In$_{3}$Al$_{2}$As$_{2}$Sb$_{3}$ in Imm2, no. 44 was studied in r2SCAN+D3(BJ), where its formation energy from the elements equals -0.27 eV per atom. Hf$_{2}$LiIn in P4/mmm, no. 123 was studied in r²SCAN, where its formation energy from the elements equals 0.07 eV per atom. NbVS$_{3}$Te in P3m1, no. 156 was studied in SCAN+rVV10, where its formation energy from the elements equals -0.99 eV per atom. MgNiO2 in P4/mmm was studied in BLYP, where its formation energy from the elements equals -1.82 eV per atom. Within r2SCAN-L, Ti3Mn2Pd in P4/mmm is found to have a formation energy from the elements of -0.41 eV per atom. ordered Zn$_{0.75}$Cd$_{0.25}$At$_{2}$ in P$\bar{3}$m1, no. 164 was studied in PET-MAD-S 1.6+D3(BJ) (machine-learned potential), where its formation energy from the elements equals -0.63 eV per atom. Within PET-MAD-S 1.6 (machine-learned potential), Mo$_{2}$Ge in P$\bar{3}$1m, no. 162 is found to have a formation energy from the elements of 0.44 eV per atom. Hf$_{4}$SiP in I422, no. 97 was studied in r²SCAN, where its formation energy from the elements equals -0.94 eV per atom. Experimentally, PtAl (P213) has a formation enthalpy of -47.95 kcal/mol (298 K). Within optB86b-vdW, B20 PtAl in P213 (remark: doubtful: it includes the strain energy of another functional's geometry) is found to have a formation energy from the elements of -1.04 eV per atom. Within SCAN+rVV10, Ca2Mg2SnGe in Imma (remark: doubtful: it includes the strain energy of another functional's geometry) is found to have a formation energy from the elements of -0.60 eV per atom. CaZn$_{2}$SeO$_{6}$ in R3, no. 146 was studied in DFT-LDA (remark: doubtful: it includes the strain energy of another functional's geometry), where its formation energy from the elements equals -1.73 eV per atom. ScLa2Y in P4/mmm was studied in PET-OMAD-S (machine-learned potential) (remark: doubtful: it relaxed to a cell whose proportions differ from the given one's by over 8%), where its formation energy from the elements equals 0.15 eV per atom. CaLiAl in P-62m was studied in HSE (remark: doubtful: it includes the strain energy of another functional's geometry), where its formation energy from the elements equals -0.04 eV per atom. Within GGA-PBEsol, GaGeBi in R-3m is found to have a formation energy from the elements of 0.14 eV per atom. SrInGeH in P3m1, no. 156 was studied in r2SCAN+rVV10 (remark: doubtful: it includes the strain energy of another functional's geometry), where its formation energy from the elements equals -0.51 eV per atom. Within r²SCAN, TaRu5Al4 in P4/mmm is found to have a formation energy from the elements of -0.72 eV per atom. Within revTPSS, InGa$_{3}$Sb$_{2}$As$_{2}$ in P3m1, no. 156 (remark: doubtful: it includes the strain energy of another functional's geometry) is found to have a formation energy from the elements of -0.14 eV per atom. LaNiZnGe$_{2}$ in I$\bar{4}$m2, no. 119 was studied in r²SCAN, where its formation energy from the elements equals -0.64 eV per atom. Within GGA-PBEsol, TlCu2NbS4 in Ama2 is found to have a formation energy from the elements of -0.63 eV per atom. Within MACE-MPA-0 (machine-learned potential), Mn$_{2}$FeIn in F$\bar{4}$3m, no. 216 (remark: not the ground state) is found to have a formation energy from the elements of 0.24 eV per atom. W3Mo3Rh2 in P-4m2 was studied in PET-OMat-S (machine-learned potential), where its formation energy from the elements equals 0.10 eV per atom. Within MS1, ScTiRe$_{4}$ in F$\bar{4}$3m, no. 216 is found to have a formation energy from the elements of -0.26 eV per atom. Within DFT-LDA, Fe$_{3}$Mo$_{3}$Ge$_{2}$ in R32, no. 155 (remark: doubtful: it includes the strain energy of another functional's geometry) is found to have a formation energy from the elements of 0.01 eV per atom. CsKNa$_{2}$Se$_{2}$ in P4mm, no. 99 was studied in r²SCAN, where its formation energy from the elements equals -1.30 eV per atom. Within r²SCAN, NbTiN in P31m, no. 157 is found to have a formation energy from the elements of -1.27 eV per atom. Y4Al3N7 in R3m was studied in PET-OMat-S (machine-learned potential), where its formation energy from the elements equals -1.33 eV per atom. Within HSE, Ti3Mo2Rh in P4/mmm (remark: doubtful: it includes the strain energy of another functional's geometry) is found to have a formation energy from the elements of -0.37 eV per atom. As measured, HfSi (Pnma) has a formation enthalpy of -34 kcal/mol (298 K, listed as formation energy). FeB-type HfSi was studied in r²SCAN, where its formation energy from the elements equals -0.85 eV per atom. Ti$_{4}$AgInN$_{2}$ in P$\bar{6}$m2, no. 187 was studied in r2SCAN+SOC (remark: doubtful: it includes the strain energy of another functional's geometry), where its formation energy from the elements equals -1.12 eV per atom. Within r²SCAN, HfPdGa in P$\bar{6}$m2, no. 187 is found to have a formation energy from the elements of -0.70 eV per atom. Within PBEsol+SOC, MgHfAuZn in F$\bar{4}$3m, no. 216 is found to have a formation energy from the elements of -0.41 eV per atom. Within PET-MAD-S 1.6 (machine-learned potential), K$_{2}$MgGeS$_{4}$ in I$\bar{4}$2m, no. 121 is found to have a formation energy from the elements of -1.26 eV per atom.